According to r2SCAN+U, K2NaNiF6 (101) in I4/mmm (outermost layer a half-occupied layer of Na, subsurface K) has a Δz of surface Na (positive away from the slab center) of -0.10 Å.
According to DFT (r2SCAN), BaAuSeF (201) in Cmme (outermost layer Ba, subsurface Se) has a Δz of surface Ba (positive away from the slab center) of -0.33 Å.
According to r2SCAN+U, double perovskite lanthanum nickel manganite (10-1) in P21/c (outermost layer O, subsurface O and O) has a Δz of surface O (positive away from the slab center) of -0.29 Å.
At the DFT (r2SCAN) level, beta-gallium(III) oxide (001) in C2/m (outermost layer O, subsurface Ga) shows a Δz of surface O (positive away from the slab center) of -0.11 Å.
At the DFT (r2SCAN) level, CsTa(PO4)2 (11-2) in C2/m (outermost layer 2 O, subsurface O) shows a Δz of surface O (positive away from the slab center) of -0.15 Å.
At the DFT (r2SCAN) level, FeB-type YPt (100) (outermost layer Y, subsurface Pt) shows a Δz of surface Y (positive away from the slab center) of -0.19 Å.
According to DFT (r2SCAN), the (111) surface of Ca2Rh5B4 in Fmmm (ending in half a plane of Rh over Ca) has a Δz of surface Rh (positive away from the slab center) of -0.07 Å.
At the DFT (r2SCAN) level, the (001) surface of BaMg4Si3 in P4/mmm (ending in half a plane of Ba over Si) shows a Δz of surface Ba (positive away from the slab center) of 0.02 Å.